Computed values

CuIn4AlO8 [F-43m], neutral O vacancy (next to 1 Al), 28-atom cell; r2SCAN; density of states N(E) averaged over approximately E_F ± 0.4 eV: 0.267 states/eV per atom; total magnetization of the cell: 0.042 μ_B; highest spin moment of any atom: 0.044 μ_B
In2ScRbCl6 [R3], neutral Sc_In defect (site 2 of 2), 40-atom supercell, elemental reference states; r2SCAN (remark: doubtful: it includes the strain energy of another functional's geometry); E_form: -1.6 eV
AlInLa [Pnma], neutral V_Al defect, 24-atom supercell, elemental reference states; PET-OMAD-S (machine-learned potential); E_form: 0.7 eV
Rb2Sb2Al2O7 [P-3m1], Cl_O defect (5-fold site), 1 out of 14; optB86b-vdW (remark: doubtful: it includes the strain energy of another functional's geometry); substitution energy: 2.8 eV
TaTi5Sb2 [P-4m2], neutral V_Sb defect, 32-atom supercell, elemental reference states; HSE06 (remark: doubtful: it includes the strain energy of another functional's geometry); E_form: 4.3 eV
SnZn5Ca6 [Immm], (100) surface plane, 7.7 Å thick; r2SCAN; average nearest-neighbor distance ⟨d_NN⟩: 3.114 Å; vertical distance between the film's topmost and bottommost nuclei: 5.437 Å; smallest interatomic separation: 3.018 Å
Mg4SrGe3 [P4/mmm], neutral V_Ge defect (5-fold site), 32-atom supercell, elemental reference states; OFR2 (remark: doubtful: it includes the strain energy of another functional's geometry); E_form: 1.8 eV
GaHf2N [P63/mmc], (10-10) surface plane, 13.8 Å thick; HSE12; theoretical band gap E_g: 0.0 eV